First-principles data

hexagonal ScCsS2 in No. 194 was studied in DFT-PBEsol, where its static dielectric constant equals 14.9. Within r2SCAN+D3(BJ)-ATM, orthorhombic GaZn2PN4 in No. 31 is found to have a static dielectric constant of 9.7.